Calculated properties

Crystal & Symmetry & System & Theory & Remark & Result \\
\hline
ferroelectric Pca2_1 Hf0.5Zr0.5O2(001) film sandwiched between O-terminated RuO2(100) electrodes under short-circuit conditions & - & 8 cation planes thick, ordered alloy, rutile RuO2 strained to fit the film, abrupt single-domain model, polarization counted from cubic fluorite, with 1 O removed for each outermost cation at its top interface, polarized away from the top interface & LDA on r²SCAN+rVV10 geometries & the same calculation in HSE06 missed its lab check; an electrode reconstructed; sensitive to spin & electron SBH at the interface on the tail side of the polarization vector 1.86 eV; φBn at the interface where P points from the film into the electrode 1.44 eV; φBp at the interface where P points from the electrode into the film 2.12 eV; hole injection barrier at the electrode to which the polarization points 2.54 eV \\
ScAl & Pm-3m & point defect Fe_Sc, rich limits from the elemental reference phases or the onset of spontaneous vacancy formation, neglecting secondary compound phases & r2SCAN meta-GGA & not checked against measurements; may not be converged with the cell's size & Fe impurity formation energy in the Sc-rich limit, referenced to bulk Fe 1.45 eV; Fe impurity formation energy in the Al-rich limit, referenced to bulk Fe 0.46 eV \\
hydrogen-passivated Si(100)-2×1 surface with one hydrogen atom on each dimer atom & - & etch step (*Si)2(*SiH)SiH + H(g) → (*Si)(*SiH)SiH2 + *Si• (H• breaking the Si-Si back bond; biaxially strained by -2%), cell area 1.14 nm² & HSE06-D3(BJ)//r²SCAN+rVV10 & its k-points omit Γ, so the gap may be too wide & computed band gap of the thin slab before the reaction step, including surface states 2.11 eV; slab valence band maximum (VBM) including surface states, relative to vacuum, before reaction -5.29 eV; LUMO level of the slab before the etch step (E_vac = 0) -3.18 eV; computed gap between the highest occupied and lowest unoccupied levels of the thin slab with adsorbed products, including surface states 1.08 eV \\
rock salt ZnO with S on 8.33% of the anion sites & - & unstrained Zn48O44S4 supercell & r2SCAN meta-GGA & not checked against measurements & a-axis length 4.355 Å \\
the gas-phase protolysis SiH2ClF + HF → SiH2F2 + HCl & - & - & transition-state theory with Eckart tunneling on PW6B95-D3(BJ)//ωB97X-D3(BJ) & the same calculation in ωB97M-V missed its lab check on rates & log10(k∞/cm³ molecule⁻¹ s⁻¹) at 100 °C -25.9; log10(k∞/cm³ molecule⁻¹ s⁻¹) at 200 °C -23.1; log10(k∞/cm³ molecule⁻¹ s⁻¹) at 300 °C -21.3; log10(k∞/cm³ molecule⁻¹ s⁻¹) at 400 °C -20.0 \\
pristine AlN (10-10) facet & - & surface Al atom (bonded to H and 3 N; 0.1 Å above the adsorbate-free surface's top heavy atom) beside reacted SiH3(NMe2) (split into C2H8NSi (on Al and N) and H (on Al)), 1.08 nm⁻² coverage & r²SCAN ΔSCF on r²SCAN+rVV10 geometries & its lab check passed, but had no case like this; other products may be lower & Al 2p3/2 chemical shift referenced to the substrate's own Al 2p3/2 line 0.50 eV; Al 2p3/2 XPS shift due to initial-state effects, measured from the substrate's own peak 0.34 eV; final-state contribution to the Al 2p3/2 core-level shift relative to the substrate peak 0.16 eV \\
monoclinic HfO2 & P21/c & Al on Hf's site next to S on O's site, charge +3, on the O site with 3 Hf at 2.04 to 2.14 Å, atom: S with 2 O at 1.57 to 1.61 Å, 1 Al at 2.30 Å and 2 Hf at 2.68 to 3.32 Å, part of the defect & r²SCAN ΔSCF & such values missed their lab check, which had only other elements & S 2p core-level binding energy shift relative to substitutional S on the O site in charge state 0 6.02 eV; initial-state component of the S 2p XPS chemical shift, referenced to sulfur substituting for oxygen in the 0 charge state 5.60 eV; final-state screening term in ΔEB(S 2p) relative to S_O(q = 0) 0.42 eV \\
β-Si3N4(0001) with 6.0 NH2 and 6.0 NH per nm², then modified (NH2 replaced by Br: 0.7 per nm²) & - & recoil ejection of SiBr from the surface, SiBr given 64.16 eV along the outward surface normal as one unit, bound by 3 Si-N bonds, Si 2.30 Å beneath the top atom, 1.50 nm² cell, T = 0 K, one MD run, leaving fragment counted as the kicked atoms and any ligands that stayed on them, without those that detached & r²SCAN molecular dynamics & - & drag-back force on the escaping fragment at 5.05 fs 7.43 eV/Å; drag-back force on the escaping fragment at 10.12 fs 9.00 eV/Å; drag-back force on the escaping fragment at 15.23 fs 6.16 eV/Å; drag-back force on the escaping fragment at 20.34 fs 4.25 eV/Å; drag-back force on the escaping fragment at 25.47 fs 3.63 eV/Å; drag-back force on the escaping fragment at 30.62 fs 3.77 eV/Å \\
the gas-phase protolysis YCl3 + (CH3)2NNH2 → Y(CH3N(CH3)NH)Cl2 + HCl & - & - & collision-limit rate theory on ωB97M-V//ωB97X-D3(BJ) & this method missed its lab check on rates; no saddle was found, and the real rate may be far lower; the pair may be trapped as a complex & base-10 logarithm of an upper limit to the limiting high-pressure rate constant k∞ in cm³ molecule⁻¹ s⁻¹ at 100 °C -16.1; base-10 logarithm of an upper limit to the limiting high-pressure rate constant k∞ in cm³ molecule⁻¹ s⁻¹ at 200 °C -14.9; base-10 logarithm of an upper limit to the limiting high-pressure rate constant k∞ in cm³ molecule⁻¹ s⁻¹ at 300 °C -14.1; base-10 logarithm of an upper limit to the limiting high-pressure rate constant k∞ in cm³ molecule⁻¹ s⁻¹ at 400 °C -13.6 \\
amorphous In-Ga-Zn oxide (In:Ga:Zn = 1:3:2) & - & O atom (bonded to 2 Ga and 1 Zn; 3.48 Å from the defect) at an O vacancy holding one H (charge +1; as H on metal; the missing O was bonded to 2 Ga and 2 Zn; nearest metals Zn at 1.7 Å, Ga at 1.9 Å, Ga at 2.3 Å, Zn at 2.4 Å and Ga at 3.4 Å) & r2SCAN meta-GGA & such values missed their lab check; a learned potential made the glass & ¹⁷O quadrupole coupling C_Q (eQV_zz/h) 3.25 MHz; η (EFG) 0.79 \\
α-Bi2Te3 & - & point defect Zn_Bi, growth conditions chosen to minimise the dopant's formation energy, chemical potentials of -1.07 eV (Zn) and -0.67 eV (Bi) referenced to the elements & r²SCAN+rVV10 with HSE06 band edges & not checked against measurements & formation energy in the +1 charge state with the Fermi level at the valence band maximum 1.36 eV; formation energy in the -1 charge state with the Fermi level at the valence band maximum 0.99 eV; E_form (EF at midgap) 0.56 eV \\
a-InGaZnO (In:Ga:Zn = 1:4:1) & - & Ga atom (bonded to 4 O; 3.64 Å from the defect) at an O vacancy (charge 0; the missing O was bonded to 1 In, 1 Ga and 2 Zn; nearest metals Zn at 1.7 Å, In at 1.7 Å, Zn at 1.8 Å, Ga at 2.4 Å and Ga at 3.6 Å) & r2SCAN meta-GGA & not checked against measurements; a learned potential made the glass; with the core hole its sign may differ & Ga 1s BE shift (initial state only) vs. mean Ga BE of the defect-free film -0.08 eV; initial-state chemical shift of the Ga 1s XPS binding energy from the same atom's defect-free value -0.05 eV \\